Q: What does r2SCAN meta-GGA give for RbLi2SbSe4 (I-42m, #121)?
A: The lattice parameter along the a axis is 7.150 Å and the unit-cell parameter c is 8.977 Å.

Q: What does r²SCAN+rVV10 give for 1T-HfTe2 (P-3m1)?
A: The lattice parameter along the a axis is 3.972 Å and the unit-cell parameter c is 6.765 Å.
Measurements on it find a = 3.951, c = 6.659 Å (CdI2 type).

Task: estimate the r2SCAN meta-GGA result for a Fe dopant on a Ni site in MgNiO$_2$ (Pmmm) (1-in-8 replacement).
Answer: substitution energy E$_{sub}$ 0.06 eV

Q: What does MS-PBEl give for a (100)-oriented surface of LaNi$_2$BiSb (P4/nmm) (4.5-Å-thick slab)?
A: The WF is 3.86 eV.

Q: What does r²SCAN+rVV10 give for CsRbK$_4$Br$_6$ (C2/m)?
A: The hole effective mass (harmonic mean over directions) is 1.469 m_0.

Q: What does r2SCAN meta-GGA give for a (10-10)-oriented surface of CoPdSb$_2$ (P-3m1) (6.8-Å-thick slab)?
A: The DOS within ~0.2 eV of E$_F$ is 0.783 states/eV per atom.

Q: What does GGA-PBEsol give for RuPtNi3Al5 (P4mm)?
A: The DOS within ~0.4 eV of E$_F$ is 0.418 states/eV per atom.

Task: estimate the r²SCAN+D3(BJ) result for the (010) surface of Pd5CuGa6 (Cmmm) (6.5 Å film).
Answer: WF 4.76 eV